Within RPBE, Ga diffusion along the Σ7 (321)[-111] symmetric tilt grain boundary in fcc Al (remark: the same calculation in r2SCAN missed its lab check) is found to have an excess energy of Ga on a substitutional site over the most favorable Ga configuration there of 0.00 eV, an energy of the Ga_Al–v_Al pair above the most favourable Ga configuration there of 0.31 eV and an interstitial or interstitialcy Ga defect energy, with the most stable Ga state there as zero of 0.27 eV.